First-principles data

PBE0-D3(BJ)//ωB97X-D3(BJ) predicts that the vapor-phase elimination of atomic Cl from ZrOCl2 to give ZrOCl (remark: not checked against measurements) has a bond dissociation energy at 0 K of 5.00 eV. B2GP-PLYP-D3(BJ)//ωB97X-D3(BJ) predicts that the gas-phase dissociation Ta(OMe)3 → Ta(OMe)2 + OCH3 (remark: not checked against measurements; a ground state's spin is unsure) has a bond dissociation energy at 0 K of 4.87 eV. B2GP-PLYP-D3(BJ)//ωB97X-D3(BJ) gives the gas-phase dissociation ZnMe(CH2SiMe3) → Zn(CH2SiMe3) + CH3 (remark: not checked against measurements) a bond dissociation energy at 0 K of 3.06 eV. r2SCAN-D4//ωB97X-D3(BJ) gives the gas-phase dissociation CoMe(CO) → Co(CO) + CH3 (remark: not checked against measurements) a bond dissociation energy at 0 K of 2.62 eV. PBE0-D3(BJ)//ωB97X-D3(BJ) predicts that the gas-phase dissociation MgH(iPr) → Mg(iPr) + H (remark: not checked against measurements) has a bond dissociation energy at 0 K of 2.67 eV. PBE0-D3(BJ)//ωB97X-D3(BJ) predicts that the gas-phase dissociation AlH2(OSiMe3) → AlH(OSiMe3) + H (remark: not checked against measurements) has a bond dissociation energy at 0 K of 3.36 eV. ωB97M-V//ωB97X-D3(BJ) predicts that the loss of one Co atom from Co(CO) to give CO in the gas phase (remark: not checked against measurements; spin-contaminated) has a bond dissociation energy at 0 K of 1.00 eV. r2SCAN-D4//ωB97X-D3(BJ) predicts that the gas-phase dissociation GaMe3(PMe3) → GaMe3 + PMe3 (remark: not checked against measurements) has a bond dissociation energy at 0 K of 0.82 eV. r2SCAN-D4//ωB97X-D3(BJ) predicts that the gas-phase dissociation Ge(OEt) → Ge + OEt (remark: not checked against measurements; an atom's spin-orbit lowering may be too small; a structure keeps a stray imaginary mode) has a bond dissociation energy at 0 K of 3.59 eV. PBE0-D3(BJ)//ωB97X-D3(BJ) predicts that the gas-phase dissociation Pd(allyl)(NH2) → Pd(allyl) + NH2 (remark: not checked against measurements) has a bond dissociation energy at 0 K of 2.84 eV. r2SCAN-D4//ωB97X-D3(BJ) gives the vapor-phase elimination of atomic Cl from ZnCl(OAc) to give Zn(OAc) (remark: not checked against measurements) a bond dissociation energy at 0 K of 4.40 eV. PBE0-D3(BJ)//ωB97X-D3(BJ) gives the vapor-phase elimination of atomic Cl from ZnCl2(AsH3) to give ZnCl(AsH3) (remark: not checked against measurements) a bond dissociation energy at 0 K of 4.44 eV. PBE0-D3(BJ)//ωB97X-D3(BJ) gives the gas-phase dissociation SbMe2(iPr) → SbMe2 + iPr (remark: not checked against measurements) a bond dissociation energy at 0 K of 2.14 eV. B2GP-PLYP-D3(BJ)//ωB97X-D3(BJ) predicts that the unimolecular gas-phase decomposition of Cu(CO)2 to Cu(CO) + CO (remark: not checked against measurements) has a bond dissociation energy at 0 K of 1.24 eV. CCSD(T)//ωB97X-D3(BJ) predicts that the vapor-phase elimination of atomic Cl from LaCl3(AsH3) to give LaCl2(AsH3) (remark: not checked against measurements) has a bond dissociation energy at 0 K of 5.52 eV. CCSD(T)//ωB97X-D3(BJ) gives the vapor-phase elimination of atomic Cl from CCl2Br2 to give CClBr2 (remark: not checked against measurements) a bond dissociation energy at 0 K of 2.89 eV. r2SCAN-D4//ωB97X-D3(BJ) gives the gas-phase dissociation Ge(OH)(dmap) → Ge(dmap) + OH (dmap: 1-dimethylamino-2-propoxo) (remark: not checked against measurements) a bond dissociation energy at 0 K of 4.28 eV. CCSD(T)//ωB97X-D3(BJ) gives the vapor-phase elimination of atomic I from GeI4 to give GeI3 (remark: not checked against measurements) a bond dissociation energy at 0 K of 2.26 eV. ωB97M-V//ωB97X-D3(BJ) predicts that the vapor-phase elimination of atomic H from RuH(PF3)4 to give Ru(PF3)4 (remark: not checked against measurements) has a bond dissociation energy at 0 K of 2.79 eV. ωB97M-V//ωB97X-D3(BJ) predicts that the unimolecular gas-phase decomposition of Hf(SH)4 to Hf(SH)3 + SH (remark: not checked against measurements) has a bond dissociation energy at 0 K of 4.12 eV. PBE0-D3(BJ)//ωB97X-D3(BJ) gives the gas-phase dissociation SiCl4(NHMe2) → SiCl4 + HNMe2 (remark: not checked against measurements) a bond dissociation energy at 0 K of 0.20 eV. r2SCAN-D4//ωB97X-D3(BJ) predicts that the gas-phase dissociation AlMe2(OEt) → AlMe(OEt) + CH3 (remark: not checked against measurements) has a bond dissociation energy at 0 K of 3.24 eV. CCSD(T)//ωB97X-D3(BJ) predicts that the gas-phase dissociation SiH(NEt2) → Si(NEt2) + H (remark: not checked against measurements) has a bond dissociation energy at 0 K of 3.23 eV. B2GP-PLYP-D3(BJ)//ωB97X-D3(BJ) predicts that the vapor-phase elimination of atomic I from InCl2I to give InCl2 (remark: not checked against measurements) has a bond dissociation energy at 0 K of 2.64 eV.